DFT results

When a single O adatom on bare TiC(100) is calculated with rev-vdW-DF2 (remark: not checked against measurements), the adsorption energy relative to the free atom (negative = bound) is -5.628 eV.
We ran RPBE on a single Nb adatom on bare TaC(100) (remark: the same calculation in r2SCAN+rVV10 missed its lab check on metal adatoms) and found that its adsorption energy relative to the free atom (negative = bound) is -3.926 eV.
When a single W adatom on Cu(100) with Ir in a quarter of its top layer is calculated with PBEsol (remark: the same calculation in r2SCAN+rVV10 missed its lab check on metal adatoms; the adatom is metastable, as it's lower once it enters or rearranges the surface; the adatom is partly embedded, or the surface buckles under it; the added element's arrangement is assumed), the adsorption energy relative to the free atom (negative = bound) is -6.181 eV.
When a germanium adatom on hafnium (0001) is calculated with r2SCAN+rVV10 (remark: not checked against measurements; the slab's magnetism may be an artefact), the adsorption energy relative to the free atom (negative = bound) is -4.912 eV.
We ran r2SCAN+rVV10 on a single Na adatom on Al(100) (remark: this method missed its lab check on metal adatoms) and found that its adsorption energy relative to the free atom (negative = bound) is -1.819 eV.
When a single Ti adatom on graphene under 1.5% of biaxial tension is calculated with PBEsol (remark: the same calculation in r2SCAN+rVV10 missed its lab check on metal adatoms; a closer site of lower spin may have been missed), the adsorption energy relative to the free atom (negative = bound) is -2.278 eV.
When a manganese adatom on silver (100) is calculated with r2SCAN+rVV10 (remark: this method missed its lab check on metal adatoms), the adsorption energy relative to the free atom (negative = bound) is -2.300 eV.
We ran rev-vdW-DF2 on an isolated Sn adatom on the bare MgO(100) surface (remark: the same calculation in r2SCAN+rVV10 missed its lab check on metal adatoms) and found that its adsorption energy relative to the free atom (negative = bound) is -1.298 eV.
When a single Pb adatom on Ta(110) is calculated with PBEsol (remark: the same calculation in r2SCAN+rVV10 missed its lab check on metal adatoms), the adsorption energy relative to the free atom (negative = bound) is -4.103 eV.
When a single C atom adsorbed on monolayer 1T-PtSe2 is calculated with r2SCAN+rVV10 (remark: not checked against measurements; the adatom is metastable, as it's lower once it enters or rearranges the surface), the adsorption energy relative to the free atom (negative = bound) is -3.262 eV.
We ran rev-vdW-DF2 on a single O adatom on bare WC(0001), ending in W (remark: not checked against measurements) and found that its adsorption energy relative to the free atom (negative = bound) is -7.887 eV.
We ran PBEsol on a single Hf adatom on W(100) (remark: the same calculation in r2SCAN+rVV10 missed its lab check on metal adatoms) and found that its adsorption energy relative to the free atom (negative = bound) is -7.723 eV.
When a titanium adatom on rhenium (0001) is calculated with PBEsol (remark: the same calculation in r2SCAN+rVV10 missed its lab check on metal adatoms), the adsorption energy relative to the free atom (negative = bound) is -6.070 eV.
When a single In adatom on monolayer MoTe2 is calculated with rev-vdW-DF2 (remark: the same calculation in r2SCAN+rVV10 missed its lab check on metal adatoms), the adsorption energy relative to the free atom (negative = bound) is -1.183 eV.
We ran RPBE on a single Ge adatom on Rh(111) (remark: not checked against measurements) and found that its adsorption energy relative to the free atom (negative = bound) is -4.568 eV.
We ran RPBE on Co/Ti(0001) (single adatom, 1.5% biaxial compression) (remark: the same calculation in r2SCAN+rVV10 missed its lab check on metal adatoms; functionals disagree on its spin) and found that its adsorption energy relative to the free atom (negative = bound) is -4.351 eV.
When Ru/Au(111) (single adatom, 1.5% biaxial compression) is calculated with PBEsol (remark: the same calculation in r2SCAN+rVV10 missed its lab check on metal adatoms), the adsorption energy relative to the free atom (negative = bound) is -3.633 eV.
When a single Hf atom adsorbed on monolayer 1T-HfS2 is calculated with PBEsol (remark: the same calculation in r2SCAN+rVV10 missed its lab check on metal adatoms), the adsorption energy relative to the free atom (negative = bound) is -5.848 eV.
We ran r2SCAN+rVV10 on an isolated V adatom on the bare RuAl(110) surface (remark: this method missed its lab check on metal adatoms; the program warned about an electronic state; functionals disagree on its spin; the slab's magnetism may be an artefact) and found that its adsorption energy relative to the free atom (negative = bound) is -4.707 eV.
When one Au adatom on monolayer WSe2 stretched biaxially by 1.5% is calculated with r2SCAN+rVV10 (remark: this method missed its lab check on metal adatoms), the adsorption energy relative to the free atom (negative = bound) is -0.959 eV.
When a tantalum adatom on niobium (100) is calculated with PBEsol (remark: the same calculation in r2SCAN+rVV10 missed its lab check on metal adatoms), the adsorption energy relative to the free atom (negative = bound) is -8.264 eV.
We ran r2SCAN+rVV10 on Ti/Ir(111) (single adatom, 3% biaxial compression) (remark: this method missed its lab check on metal adatoms) and found that its adsorption energy relative to the free atom (negative = bound) is -6.141 eV.
When Hf₁/h-BN monolayer (single adatom) is calculated with rev-vdW-DF2 (remark: the same calculation in r2SCAN+rVV10 missed its lab check on metal adatoms), the adsorption energy relative to the free atom (negative = bound) is -0.789 eV.
We ran r2SCAN+rVV10 on a single W adatom on Pt(111) under 3% of biaxial tension (remark: this method missed its lab check on metal adatoms; the adatom is metastable, as it's lower once it enters or rearranges the surface; the slab's magnetism may be an artefact) and found that its adsorption energy relative to the free atom (negative = bound) is -6.978 eV.
We ran PBEsol on a tin adatom on zinc (0001) (remark: the same calculation in r2SCAN+rVV10 missed its lab check on metal adatoms) and found that its adsorption energy relative to the free atom (negative = bound) is -2.774 eV.
When a single Pb atom adsorbed on the Cl-passivated Si(100)-2×1 surface with one Cl per dimer atom is calculated with rev-vdW-DF2 (remark: the same calculation in r2SCAN+rVV10 missed its lab check on metal adatoms; the adatom is metastable, as it's lower once it enters or rearranges the surface), the adsorption energy relative to the free atom (negative = bound) is -1.633 eV.
We ran PBEsol on an isolated Ni adatom on Ru(0001) under 3% biaxial tensile strain (remark: the same calculation in r2SCAN+rVV10 missed its lab check on metal adatoms) and found that its adsorption energy relative to the free atom (negative = bound) is -4.905 eV.
When a single Na adatom on Mo(100) is calculated with PBEsol (remark: the same calculation in r2SCAN+rVV10 missed its lab check on metal adatoms), the adsorption energy relative to the free atom (negative = bound) is -1.989 eV.
When a single Os adatom on clean NiSi(010) (Pnma setting with b as the shortest axis) is calculated with r2SCAN+rVV10 (remark: this method missed its lab check on metal adatoms; the thin slab distorts; the surface is metastable, as it has a lower form), the adsorption energy relative to the free atom (negative = bound) is -8.154 eV.
We ran rev-vdW-DF2 on a single Al adatom on 4H-SiC(0001), with one H on each top Si atom (remark: the same calculation in r2SCAN+rVV10 missed its lab check on metal adatoms) and found that its adsorption energy relative to the free atom (negative = bound) is -0.402 eV.
When a single Ti atom adsorbed on the pristine β-Mo2N(001) surface is calculated with r2SCAN+rVV10 (remark: this method missed its lab check on metal adatoms; the slab's magnetism may be an artefact), the adsorption energy relative to the free atom (negative = bound) is -4.228 eV.
When a gold adatom on nickel (100) is calculated with r2SCAN+rVV10 (remark: this method missed its lab check on metal adatoms), the adsorption energy relative to the free atom (negative = bound) is -4.012 eV.